{"compound": "Si2BON3", "space_group": "R32", "system": "species: O2", "method": "r2SCAN", "energy given off on taking up O2 [eV per molecule]": 5.98, "mass that the first step takes up as O2 [%]": 38.4}
{"compound": "RbPtTl3", "space_group": "Pm-3m", "method": "r2SCAN", "formation energy [eV per atom]": -0.09}
{"compound": "K2Mg2BiSb", "space_group": "P4mm", "method": "rev-vdW-DF2", "volume [Å³ per atom]": 32.4}
{"compound": "chalcopyrite copper aluminum disulfide", "method": "r2SCANh", "theoretical least direct gap [eV]": 3.01, "density [g/cm³]": 3.49, "energy above competing phases [meV/atom]": -93, "observed": "band gap 3.49 eV (chalcopyrite, 300 K, direct, electroreflectance), density 3.47 g/cm³ (chalcopyrite)"}
{"compound": "GdNiP", "space_group": "P63/mmc", "method": "r2SCAN", "bulk modulus [GPa]": 129}
{"compound": "LiNbO3-type FeScO3", "space_group": "R3c", "method": "r2SCAN+U with spin-orbit coupling", "canting angle [°]": 0.47, "weak moment per magnetic atom [μB]": 0.041}
{"compound": "NaTl2GaF6", "space_group": "Fm-3m", "method": "r2SCAN+rVV10", "volume [Å³ per atom]": 14.5}
{"compound": "γ-TiH", "space_group": "P42/mmc", "method": "PBE", "volume [Å³ per atom]": 10.0}
{"compound": "NaCaYF6", "space_group": "Imm2", "method": "r2SCAN", "bulk modulus [GPa]": 78}
{"compound": "PtGeI6", "space_group": "R-3", "method": "rev-vdW-DF2", "formation energy [eV per atom]": -0.13}
{"compound": "Rb2CuAuF8", "space_group": "Fmmm", "method": "HSE06", "theoretical band gap [eV]": 3.43}
{"compound": "Fr3AlCl6", "space_group": "P21/c", "method": "r2SCAN+rVV10", "theoretical least direct gap [eV]": 5.05}
{"compound": "rubidium uranate", "space_group": "I4/mmm", "method": "PBE", "volume [Å³ per atom]": 19.5}
{"compound": "Lu2AuO2Br3", "space_group": "P-1", "method": "r2SCAN", "formation energy [eV per atom]": -2.36}
{"compound": "Tl2PtSe2", "space_group": "Pbam", "method": "r2SCAN+rVV10", "density [g/cm³]": 9.84, "energy above competing phases [meV/atom]": 13, "cohesive energy [eV/atom]": 3.68}
{"compound": "NaH2PO4", "space_group": "Fdd2", "method": "DD-r2SCANH", "theoretical band gap [eV]": 10.46}
{"compound": "Mn3Si2F6", "space_group": "R-3m", "method": "r2SCAN+U", "density [g/cm³]": 3.35, "energy above competing phases [meV/atom]": 336}
{"compound": "Ni2Pd3Au2O8", "space_group": "P-1", "method": "r2SCAN+U", "remark": "the magnetic order is undecided", "largest atomic moment [μB]": 1.74, "magnetisation [T]": 0.11, "lead of parallel spins over the best other order [meV per magnetic atom]": 0.0}
{"compound": "Li4TiS4", "space_group": "I222", "system": "no spin", "method": "r2SCAN+rVV10", "volume [Å³ per atom]": 19.5}
{"compound": "Na2Mo3O9", "space_group": "P4/mmm", "method": "r2SCAN", "formation energy [eV per atom]": -2.17}
{"compound": "rhombohedral perovskite BiAlO3", "method": "r2SCAN+U", "theoretical band gap [eV]": 3.45}
{"compound": "Li3Mg3As2P", "space_group": "P3m1", "method": "HSE06", "theoretical least direct gap [eV]": 2.69}
{"compound": "Dy2SeS2", "space_group": "Pnma", "method": "PBE", "remark": "4f levels left out", "theoretical band gap [eV]": 1.67}
{"compound": "SrAgSb", "space_group": "P63/mmc", "method": "r2SCAN", "electronic permittivity by r2SCAN": 12.90}